{"formula": "non-crystalline HfO2 with 6.7 surface OH groups per square nanometer", "case": "reaction O-H* + Hf(NMe2)4 → O-Hf(NMe2)3* + HNMe2 (Hf(NMe2)4 = tetrakis(dimethylamido)hafnium) at a full inhibitor layer of methanethiol (bound by MeSH + OH* → CH3S* + H2O; 3.3 per nm²), less one molecule per cell,, surface cell area 1.19 nm²", "xc": "r2SCAN+rVV10", "remark": "one patch of a glass that a learned potential made", "length of the reacting H–N bond in the transition-state structure [Å]": 1.37, "length of the reacting Hf–O bond in the transition-state structure [Å]": 3.83, "length of the reacting O–H bond in the transition-state structure [Å]": 1.16, "length of the reacting Hf–N bond in the transition-state structure [Å]": 2.17}
{"formula": "non-crystalline SiO2 with 4.1 surface OH groups per square nanometer", "case": "reaction O-H* + HfCp(NMe2)3 → O-Hf(C5H5)(NMe2)2* + HNMe2 (HfCp(NMe2)3 = (cyclopentadienyl)tris(dimethylamido)hafnium) at a full inhibitor layer of trimethoxy(phenyl)silane (bound by SiPh(OMe)3 + H* → SiC8H11O2* + CH4O; 2.1 per nm²), surface cell area 1.45 nm²", "xc": "r2SCAN+rVV10", "remark": "an unconfirmed saddle; one patch of a glass that a learned potential made; the slab has a lower form", "length of the reacting H–N bond in the transition-state structure [Å]": 1.04, "length of the reacting Hf–O bond in the transition-state structure [Å]": 2.97, "length of the reacting O–H bond in the transition-state structure [Å]": 1.72, "length of the reacting Hf–N bond in the transition-state structure [Å]": 2.28}
{"formula": "hydroxylated monoclinic ZrO2(-111), with 4.5 bridging OH per nm²", "case": "reaction O-H* + Hf(NMe2)4 → O-Hf(NMe2)3* + HNMe2 (Hf(NMe2)4 = tetrakis(dimethylamido)hafnium) at a full inhibitor layer of aniline (bound by aniline + OH* → C6H6N* + H2O; 2.3 per nm²), less one molecule per cell,, 1.33 nm² cell", "xc": "r2SCAN+rVV10", "remark": "other bonds change too", "length of the reacting H–N bond in the transition-state structure [Å]": 1.24, "length of the reacting Hf–O bond in the transition-state structure [Å]": 2.22, "length of the reacting O–H bond in the transition-state structure [Å]": 1.24, "length of the reacting Hf–N bond in the transition-state structure [Å]": 2.21}
{"formula": "amorphous Si3N4 surface with 4.3 NH2 nm⁻² and 4.3 NH nm⁻²", "case": "reaction [C4H10O3Si]H* + Hf(NMe2)4 → [C4H10O3Si]Hf(NMe2)3* + HNMe2 (Hf(NMe2)4 = tetrakis(dimethylamido)hafnium) at a full inhibitor layer of butyltrihydroxysilane (bound by Si(nBu)(OH)3 + NH2* → SiC4H11O3* + NH3; 3.4 per nm²), less one molecule per cell,, surface cell area 1.16 nm²", "xc": "r2SCAN+rVV10", "remark": "an unconfirmed saddle; one patch of a glass that a learned potential made; the reference layer relaxed to a lower form; the slab has a lower form", "length of the reacting H–N bond in the transition-state structure [Å]": 1.51, "length of the reacting Hf–O bond in the transition-state structure [Å]": 2.62, "length of the reacting O–H bond in the transition-state structure [Å]": 1.06, "length of the reacting Hf–N bond in the transition-state structure [Å]": 2.12}
{"formula": "clean TiN(100) surface", "case": "reaction RuCp2 → C10H9Ru* + H* (by C-H scission, with the H going to the surface's N; RuCp2 = bis(cyclopentadienyl)ruthenium) at a full inhibitor layer of 3-hexyne (bound by hexyne → C6H9* + ½ H2; 2.8 per nm²), less one molecule per cell,, surface cell area 1.78 nm²", "xc": "r2SCAN+rVV10", "length of the reacting H–N bond in the transition-state structure [Å]": 1.24, "length of the reacting C–H bond in the transition-state structure [Å]": 1.44, "length of the reacting C–Ti bond in the transition-state structure [Å]": 2.40}
{"formula": "bare Cu(111)", "case": "reaction [C4H9O3P]H* + Hf(NMe2)4 → [C4H9O3P]Hf(NMe2)3* + HNMe2 (Hf(NMe2)4 = tetrakis(dimethylamido)hafnium) at a full inhibitor layer of butylphosphonic acid (bound by BuPO3H2 → PC4H10O3* + ½ H2; 5.4 per nm²), less one molecule per cell,, 1.48 nm² cell", "xc": "r2SCAN+rVV10", "remark": "the reference layer relaxed to a lower form", "length of the reacting H–N bond in the transition-state structure [Å]": 1.04, "length of the reacting Hf–O bond in the transition-state structure [Å]": 2.80, "length of the reacting O–H bond in the transition-state structure [Å]": 1.82, "length of the reacting Hf–N bond in the transition-state structure [Å]": 2.27}
{"formula": "non-crystalline Al2O3 with 7.2 surface OH groups per square nanometer", "case": "reaction O-H* + Hf(NMe2)4 → O-Hf(NMe2)3* + HNMe2 (Hf(NMe2)4 = tetrakis(dimethylamido)hafnium) at a full inhibitor layer of bis(dimethylamino)dimethylsilane (bound by SiMe2(NMe2)2 + H* → SiC4H12N* + C2H7N; 1.8 per nm²), surface cell area 1.11 nm²", "xc": "r2SCAN+rVV10", "remark": "one patch of a glass that a learned potential made; the slab has a lower form", "length of the reacting H–N bond in the transition-state structure [Å]": 1.43, "length of the reacting Hf–O bond in the transition-state structure [Å]": 2.32, "length of the reacting O–H bond in the transition-state structure [Å]": 1.10, "length of the reacting Hf–N bond in the transition-state structure [Å]": 2.21}
{"formula": "Cu2O(100) with 5.6 bridging OH/nm² (model of native copper oxide)", "case": "reaction O-H* + Hf(NMe2)4 → O-Hf(NMe2)3* + HNMe2 (Hf(NMe2)4 = tetrakis(dimethylamido)hafnium) at a full inhibitor layer of aniline (bound by aniline + OH* → C6H6N* + H2O; 4.2 per nm²), less one molecule per cell,, surface cell area 1.43 nm²", "xc": "r2SCAN+rVV10", "length of the reacting H–N bond in the transition-state structure [Å]": 1.07, "length of the reacting Hf–O bond in the transition-state structure [Å]": 3.05, "length of the reacting O–H bond in the transition-state structure [Å]": 1.58, "length of the reacting Hf–N bond in the transition-state structure [Å]": 2.24}